Task: estimate the HSE06+D3 result for LaOSe (Cmce, no. 64).
Answer: calculated direct gap E<sub>g</sub>^dir 2.33 eV, theoretical density 6.47 g/cm³ and energy relative to the most stable decomposition products 8 meV per atom

Task: estimate the HSE06 result for Mg<sub>4</sub>CsSb<sub>2</sub>P (P4/mmm, no. 123).
Answer: calculated direct gap E<sub>g</sub>^dir 1.35 eV

Q: What does HSE06 give for CrO3 (Ama2)?
A: The calculated direct gap E<sub>g</sub>^dir is 3.65 eV.
As measured, CrO3 (Ama2) has an optical gap of 2.0 eV (crystalline).

Task: estimate the r2SCAN0 result for B4O4F4 (I4/mmm).
Answer: calculated direct gap E<sub>g</sub>^dir 9.51 eV, theoretical density 1.88 g/cm³ and energy relative to the most stable decomposition products 23 meV per atom